clean Si(001)-2×1, strained by +1.5% in its plane, neutral Ga atom on Si's site, 2.44 nm² cell by HSE06-D3(BJ)//r²SCAN+rVV10 (remark: r2SCAN+rVV10 missed its lab check; a bare dimer is flat rather than buckled in some state; its electronic state is in doubt; may include the trapping of the dopant's carrier; on this stretched face a flat dimer may be lower) → segregation energy to the first (top) atomic layer from the 9th (negative = energetically favored) -1.40 eV, E<sub>seg</sub>, 9th → 2nd layer (negative if favorable) -0.84 eV, E(layer 3, between dimer rows) − E(layer 9) -0.50 eV, third-layer segregation energy under a dimer row, referenced to the ninth layer, negative if favourable -0.73 eV, E<sub>seg</sub>, 9th → 4th layer, between dimer rows (negative if favorable) -0.44 eV, E(layer 4, under a dimer row) − E(layer 9) -0.23 eV
hydrogen-terminated Si(001)-2×1 surface, in-plane strain +3.0% (positive = tensile), neutral S atom on Si's site, 2.51 nm² cell by r²SCAN+rVV10 (remark: this method missed its lab check; may include the trapping of the dopant's carrier) → segregation energy to the first (top) atomic layer from the 9th (negative = energetically favored) 0.29 eV, third-layer segregation energy under a dimer row, referenced to the ninth layer, negative if favourable -0.32 eV, E(layer 4, under a dimer row) − E(layer 9) -0.11 eV, E<sub>seg</sub>(L9→L1), that site's H going to ½ H<sub>2</sub>(g), negative if favourable -1.21 eV